Computed values

DFT (r2SCAN) gives the (H_i–Be_In) defect complex in zinc-blende InP [F-43m, No. 216] (charge 0, C3v symmetry, local vibrational mode: the highest of 7 found about its light atoms, mainly a stretch of P-H) (remark: further local modes may be missing) an anharmonic fundamental wavenumber (along this mode alone) of 2222 cm-1, an anharmonic first-overtone wavenumber of 4343 cm-1, an anharmonic fundamental wavenumber (with D in place of H) of 1617 cm-1, an anharmonic H/D wavenumber ratio of 1.374 and an anharmonic change of the wavenumber (from the harmonic one) of -4.6 %.

DFT (r2SCAN) predicts that the (H_i–C_O) defect complex in ferroelectric orthorhombic HfO2 (charge -1, at a 4-fold site of O, C1 symmetry, local vibrational mode: the highest of 3, mainly a stretch of C-H) has an anharmonic fundamental wavenumber (along this mode alone) of 2835 cm-1, an anharmonic first-overtone wavenumber of 5519 cm-1, an anharmonic fundamental wavenumber (with D in place of H) of 2114 cm-1, an anharmonic H/D wavenumber ratio of 1.341 and an anharmonic change of the wavenumber (from the harmonic one) of -5.0 %.

DFT (r2SCAN) predicts that the (H_i–V_Mg) defect complex in periclase (MgO) (charge -1, C4v symmetry, local vibrational mode: the highest of 2, mainly a stretch of O-H) has an anharmonic fundamental wavenumber (along this mode alone) of 3285 cm-1, an anharmonic first-overtone wavenumber of 6381 cm-1, an anharmonic fundamental wavenumber (with D in place of H) of 2428 cm-1, an anharmonic H/D wavenumber ratio of 1.353 and an anharmonic change of the wavenumber (from the harmonic one) of -5.3 %.

DFT (r2SCAN) gives the (H_i–V_Al) defect complex in wurtzite AlN (charge -2, Cs symmetry, local vibrational mode: the highest of 3, mainly a stretch of N-H) an anharmonic fundamental wavenumber (along this mode alone) of 3053 cm-1, an anharmonic first-overtone wavenumber of 5925 cm-1, an anharmonic fundamental wavenumber (with D in place of H) of 2264 cm-1, an anharmonic H/D wavenumber ratio of 1.348 and an anharmonic change of the wavenumber (from the harmonic one) of -5.4 %.

DFT (r2SCAN) predicts that the (H_i–V_Si) defect complex in beta-Si3N4 (charge -3, Cs symmetry, local vibrational mode: the highest of 2 found about its light atoms, mainly a stretch of N-H) has an anharmonic fundamental wavenumber (along this mode alone) of 3075 cm-1, an anharmonic first-overtone wavenumber of 5947 cm-1, an anharmonic fundamental wavenumber (with D in place of H) of 2287 cm-1, an anharmonic H/D wavenumber ratio of 1.344 and an anharmonic change of the wavenumber (from the harmonic one) of -5.8 %.

DFT (r2SCAN) gives the (H_i–Bi_Si) defect complex in diamond cubic Si [Fd-3m, No. 227] (charge 0, C3v symmetry, local vibrational mode: the highest of 2, mainly a stretch of Si-H) (remark: the neighbours' giving way would lower it by roughly 1%) an anharmonic fundamental wavenumber (along this mode alone) of 1738 cm-1, an anharmonic first-overtone wavenumber of 3381 cm-1, an anharmonic fundamental wavenumber (with D in place of H) of 1265 cm-1, an anharmonic H/D wavenumber ratio of 1.374 and an anharmonic change of the wavenumber (from the harmonic one) of -5.2 %.

DFT (r2SCAN) gives the (H_i–Sc_Si) defect complex in 4H-SiC [P63mc, No. 186] (4H polytype, charge 0, Cs symmetry, local vibrational mode: the highest of 4, mainly a stretch of C-H) an anharmonic fundamental wavenumber (along this mode alone) of 2996 cm-1, an anharmonic first-overtone wavenumber of 5852 cm-1, an anharmonic fundamental wavenumber (with D in place of H) of 2223 cm-1, an anharmonic H/D wavenumber ratio of 1.348 and an anharmonic change of the wavenumber (from the harmonic one) of -4.4 %.